| compound | symmetry | case | theory | remark | result | experiment |
|---|---|---|---|---|---|---|
| Ag5Cu4 | Fmm2 | (010) surface, 5.9 Å film | r²SCAN+SOC | - | density of states within about 0.2 eV of the Fermi energy 0.340 states/eV per atom | - |
| Ti2Co2Al | P4/mbm | - | r²SCAN | - | density of states within about 0.2 eV of the Fermi energy 0.773 states/eV per atom | - |
| tetragonal intermetallic Ta5Mn4Fe | No. 123 | (110) surface, 6.4 Å thin film | r²SCAN | - | density of states within about 0.2 eV of the Fermi energy 0.721 states/eV per atom; spin polarisation near the Fermi level -34.25 %; highest spin magnetic moment among all atomic sites 2.829 μB | - |
| hexagonal Nb4AlGeC2 | No. 187 | (11-20) surface, 6.3 Å thin film | rev-vdW-DF2 | doubtful | density of states within about 0.2 eV of the Fermi energy 0.607 states/eV per atom | - |
| orthorhombic intermetallic Sc2Ag2Al | No. 65 | - | r²SCAN | - | density of states within about 0.2 eV of the Fermi energy 0.756 states/eV per atom | - |
| monoclinic iridium nickel germanide Ir2NiGe4 | No. 12 | (001) surface, 11.1 Å thin film | HISS | - | density of states within about 0.2 eV of the Fermi energy 0.332 states/eV per atom | - |
| tetragonal intermetallic Ti2RuNi2Al5 | No. 123 | - | BEEF-vdW | - | density of states within about 0.2 eV of the Fermi energy 0.592 states/eV per atom | - |
| orthorhombic intermetallic ScIrGa2 | No. 63 | - | r²SCAN | - | density of states within about 0.2 eV of the Fermi energy 0.562 states/eV per atom | - |
| Cr2O3 | - | (010) film, about 8 Å thick, with V for the outermost Cr | GGA-PBEsol | - | density of states within about 0.2 eV of the Fermi energy 0.524 states/eV per atom; spin polarisation near the Fermi level 56.28 %; highest spin magnetic moment among all atomic sites 2.396 μB | - |
| Hf2CoSn | P21/m | - | GGA-PBEsol | - | density of states within about 0.2 eV of the Fermi energy 0.850 states/eV per atom | - |
| monoclinic PdNb2S4Se2 | No. 12 | isolated sheet, thickness of 2 layers | rVV10 | - | density of states within about 0.2 eV of the Fermi energy 0.174 states/eV per atom | - |
| rhombohedral yttrium carbide Y3C | No. 166 | (11-20) surface, 5.3 Å thin film | rMS-RPBEl | - | density of states within about 0.2 eV of the Fermi energy 1.278 states/eV per atom | - |
| Heusler HfNi2Ga | - | (110) surface, 8.5 Å thin film | r²SCAN+rVV10 | - | density of states within about 0.2 eV of the Fermi energy 0.571 states/eV per atom | - |
| tetragonal intermetallic Co4Ni5 | No. 139 | (100) surface, 11.0 Å thin film | GGA-PBEsol | - | density of states within about 0.2 eV of the Fermi energy 1.180 states/eV per atom; spin polarisation near the Fermi level -70.71 %; highest spin magnetic moment among all atomic sites 1.920 μB | - |
| intermetallic Mg2Zn2Al | - | (100) slab, roughly 13 angstroms thick, using the ordered phase's crystallographic axes, outermost magnesium atoms replaced by indium | HSE | - | density of states within about 0.2 eV of the Fermi energy 0.347 states/eV per atom | - |
| tetragonal intermetallic Fe2PtNi | No. 119 | (100) surface, 7.3 Å thin film | r²SCAN | - | density of states within about 0.2 eV of the Fermi energy 0.687 states/eV per atom; spin polarisation near the Fermi level -60.66 %; highest spin magnetic moment among all atomic sites 3.217 μB | - |
| rhombohedral intermetallic V3Ru2Ga2 | No. 166 | (10-11) surface, 3.6 Å thin film | TM | - | density of states within about 0.2 eV of the Fermi energy 1.246 states/eV per atom | - |
| corundum-type V2O3 | - | - | vdW-DF-cx | - | density of states within about 0.2 eV of the Fermi energy 0.682 states/eV per atom; spin polarisation near the Fermi level 56.79 %; highest spin magnetic moment among all atomic sites 1.136 μB | ordered moment = 1.2 μB (for V) |
| hexagonal scandium nickel gallium germanide Sc3NiGa3Ge2 | No. 189 | (10-10) surface, 22.9 Å thin film | HSE | - | density of states within about 0.2 eV of the Fermi energy 0.324 states/eV per atom | - |
| hexagonal titanium manganese silicide Ti2Mn3Si | No. 194 | (10-10) surface, 8.2 Å thin film | GGA-PBEsol | - | density of states within about 0.2 eV of the Fermi energy 1.122 states/eV per atom; spin polarisation near the Fermi level 8.73 %; highest spin magnetic moment among all atomic sites 3.151 μB | - |
| rhombohedral intermetallic V6Au | No. 148 | (10-10) surface, 6.4 Å thin film | r²SCAN+D3(BJ)-ATM+SOC | - | density of states within about 0.2 eV of the Fermi energy 1.174 states/eV per atom | - |
| strontium palladium silicide SrPd2Si2 | - | (100) slab, t ≈ 8 Å, outermost Pd atoms replaced with Pt | HSE | - | density of states within about 0.2 eV of the Fermi energy 0.325 states/eV per atom | - |
| Ti2Ta | - | (10-11) film, about 9 Å thick, with Sc for the outermost Ti | WC | - | density of states within about 0.2 eV of the Fermi energy 1.455 states/eV per atom | - |
| tetragonal intermetallic Pd5Zn4Al | No. 123 | (110) surface, 8.6 Å thin film | HSE | doubtful | density of states within about 0.2 eV of the Fermi energy 0.251 states/eV per atom | - |